Simulation summary

According to HISS, a (11-20)-oriented surface of Zr2TaMoC4 (R3m) (8.0 Å film) (remark: doubtful: it includes the strain energy of another functional's geometry) has a surface energy σ of 3.19 J/m2. According to WC, Sr2Ni4GeSi (P-3m1) (remark: doubtful: it includes the strain energy of another functional's geometry) has an enthalpy of formation of -0.47 eV/atom. According to r2SCAN meta-GGA, vanadium on the W site (14-fold site) in Ta3W4Cr (P4/mmm) (1 in 16) has a substitutional energy of 0.04 eV. At the DFT-LDA level, Nb6WMo5 (Immm) (remark: doubtful: it includes the strain energy of another functional's geometry) shows an enthalpy of formation of -0.10 eV/atom. According to HSE06 hybrid DFT, a (10-10)-oriented surface of Sc3Rh4Cu (R-3m) (6.4 Å film) has a calculated band gap of 0.00 eV. According to rVV10, a neutral As vacancy defect in AsOF (P21) (36-atom cell, from the pure elements) has an energy of formation of 5.53 eV. At the PBEsol+DMFT level, a (110)-oriented surface of CrZn4 (I4/m) (12.6 Å film) shows a max. long-lived d moment (PM state) of 3.622 μ_B and a largest instantaneous d-electron local moment of 3.791 μ_B. At the DFT (PBEsol) level, Zr on the Hf site in Ba2LaHfO6 (C2/m) (1 in 4) shows a substitutional energy of 0.23 eV.